Within r2SCAN+rVV10, Ba2Au3InSb4 (P-4m2) is found to have an interband contribution to ε2 at 0.5 eV of 26, an interband contribution to ε2 at 0.75 eV of 16, an interband contribution to ε2 at 1 eV of 16, an interband contribution to ε2 at 1.25 eV of 18, an interband contribution to ε2 at 1.5 eV of 18 and an interband contribution to ε2 at 2 eV of 15.
cubic LaGa (Pm-3m, no. 221) was studied in r²SCAN, where its interband contribution to ε2 at 0.5 eV equals 3.4, its interband contribution to ε2 at 0.75 eV equals 25, its interband contribution to ε2 at 1 eV equals 46, its interband contribution to ε2 at 1.25 eV equals 52, its interband contribution to ε2 at 1.5 eV equals 45 and its interband contribution to ε2 at 2 eV equals 24.
Ti3Ni4Zn (R-3m) was studied in r²SCAN, where its interband contribution to ε2 at 0.5 eV equals 75, its interband contribution to ε2 at 0.75 eV equals 34, its interband contribution to ε2 at 1 eV equals 24, its interband contribution to ε2 at 1.25 eV equals 19, its interband contribution to ε2 at 1.5 eV equals 14 and its interband contribution to ε2 at 2 eV equals 13.
Within r²SCAN, monoclinic Sc4Mg5Ag2 (P2/m, no. 10) is found to have an interband contribution to ε2 at 0.5 eV of 103, an interband contribution to ε2 at 0.75 eV of 58, an interband contribution to ε2 at 1 eV of 35, an interband contribution to ε2 at 1.25 eV of 24, an interband contribution to ε2 at 1.5 eV of 18 and an interband contribution to ε2 at 2 eV of 13.
tetragonal Ca2Ag3Zn4Al (P-4m2, no. 115) was studied in r²SCAN, where its interband contribution to ε2 at 3 eV equals 4.3 and its interband contribution to ε2 at 5 eV equals 3.9.
Within r2SCAN+rVV10, Cu2MgAlTe4 (I-42m) is found to have an interband contribution to ε2 at 0.5 eV of 14, an interband contribution to ε2 at 0.75 eV of 4.7, an interband contribution to ε2 at 1 eV of 2.9, an interband contribution to ε2 at 1.25 eV of 0.96, an interband contribution to ε2 at 1.5 eV of 0.39 and an interband contribution to ε2 at 2 eV of 0.77.
tetragonal Ti5Rh4Ga (P4/mmm, no. 123) was studied in r²SCAN, where its interband contribution to ε2 at 3 eV equals 17 and its interband contribution to ε2 at 5 eV equals 11.
tetragonal Hf2Pd2Ge (P4/mbm, no. 127) was studied in r²SCAN, where its interband contribution to ε2 at 3 eV equals 19 and its interband contribution to ε2 at 5 eV equals 8.7.
NaAg4Br6 (Amm2) was studied in r2SCAN+rVV10, where its interband contribution to ε2 at 3 eV equals 0.08 and its interband contribution to ε2 at 5 eV equals 4.8.
Within r²SCAN, orthorhombic LuIrGe (Pnma, no. 62) is found to have an interband contribution to ε2 at 3 eV of 13 and an interband contribution to ε2 at 5 eV of 9.3.
Ca8CuN2 (C2/m) was studied in r²SCAN, where its interband contribution to ε2 at 3 eV equals 4.5 and its interband contribution to ε2 at 5 eV equals 2.1.
Mg3Pd7P2 (Cmmm) was studied in r²SCAN, where its interband contribution to ε2 at 0.5 eV equals 76, its interband contribution to ε2 at 0.75 eV equals 59, its interband contribution to ε2 at 1 eV equals 47, its interband contribution to ε2 at 1.25 eV equals 32, its interband contribution to ε2 at 1.5 eV equals 28 and its interband contribution to ε2 at 2 eV equals 18.
orthorhombic ScHf3 (Pmmn, no. 59) was studied in r²SCAN, where its interband contribution to ε2 at 0.5 eV equals 37, its interband contribution to ε2 at 0.75 eV equals 35, its interband contribution to ε2 at 1 eV equals 40, its interband contribution to ε2 at 1.25 eV equals 28, its interband contribution to ε2 at 1.5 eV equals 22 and its interband contribution to ε2 at 2 eV equals 22.
Within r²SCAN, orthorhombic La2Cu5Ga (Cmcm, no. 63) is found to have an interband contribution to ε2 at 0.5 eV of 100, an interband contribution to ε2 at 0.75 eV of 59, an interband contribution to ε2 at 1 eV of 43, an interband contribution to ε2 at 1.25 eV of 31, an interband contribution to ε2 at 1.5 eV of 24 and an interband contribution to ε2 at 2 eV of 13.
rhombohedral Y2SnP (R-3m, no. 166) was studied in r2SCAN+rVV10, where its interband contribution to ε2 at 3 eV equals 10 and its interband contribution to ε2 at 5 eV equals 8.3.
Sr2Ir4GaGe3 (P-4m2) was studied in r²SCAN, where its interband contribution to ε2 at 3 eV equals 10 and its interband contribution to ε2 at 5 eV equals 5.5.
monoclinic Pd8Sb2As (C2/m, no. 12) was studied in r²SCAN, where its interband contribution to ε2 at 0.5 eV equals 64, its interband contribution to ε2 at 0.75 eV equals 51, its interband contribution to ε2 at 1 eV equals 34, its interband contribution to ε2 at 1.25 eV equals 28, its interband contribution to ε2 at 1.5 eV equals 22 and its interband contribution to ε2 at 2 eV equals 15.
Within r²SCAN, orthorhombic Y3RhZn2 (Cmmm, no. 65) is found to have an interband contribution to ε2 at 0.5 eV of 89, an interband contribution to ε2 at 0.75 eV of 47, an interband contribution to ε2 at 1 eV of 29, an interband contribution to ε2 at 1.25 eV of 21, an interband contribution to ε2 at 1.5 eV of 15 and an interband contribution to ε2 at 2 eV of 11.
Within r²SCAN, hexagonal Nb2Ni3Ge (P63/mmc, no. 194) is found to have an interband contribution to ε2 at 0.5 eV of 63, an interband contribution to ε2 at 0.75 eV of 51, an interband contribution to ε2 at 1 eV of 53, an interband contribution to ε2 at 1.25 eV of 47, an interband contribution to ε2 at 1.5 eV of 36 and an interband contribution to ε2 at 2 eV of 24.
tetragonal CrFeRu2 (P4/mmm, no. 123) was studied in r²SCAN, where its interband contribution to ε2 at 0.5 eV equals 105, its interband contribution to ε2 at 0.75 eV equals 68, its interband contribution to ε2 at 1 eV equals 46, its interband contribution to ε2 at 1.25 eV equals 42, its interband contribution to ε2 at 1.5 eV equals 41 and its interband contribution to ε2 at 2 eV equals 36.
Within r2SCAN+rVV10, orthorhombic La4As3Se (Pmmm, no. 47) is found to have an interband contribution to ε2 at 0.5 eV of 2.4, an interband contribution to ε2 at 0.75 eV of 0.68, an interband contribution to ε2 at 1 eV of 0.32, an interband contribution to ε2 at 1.25 eV of 0.39, an interband contribution to ε2 at 1.5 eV of 1.6 and an interband contribution to ε2 at 2 eV of 6.1.
rhombohedral Sr2Pd15Au2 (R-3m, no. 166) was studied in r²SCAN, where its interband contribution to ε2 at 3 eV equals 11 and its interband contribution to ε2 at 5 eV equals 4.9.
cubic Zn28In (I-43m, no. 217) was studied in r²SCAN, where its interband contribution to ε2 at 0.5 eV equals 152, its interband contribution to ε2 at 0.75 eV equals 77, its interband contribution to ε2 at 1 eV equals 42, its interband contribution to ε2 at 1.25 eV equals 50, its interband contribution to ε2 at 1.5 eV equals 41 and its interband contribution to ε2 at 2 eV equals 22.
Within r²SCAN, rhombohedral Cu4Zn3Ga2 (R-3m, no. 166) is found to have an interband contribution to ε2 at 3 eV of 14 and an interband contribution to ε2 at 5 eV of 6.0.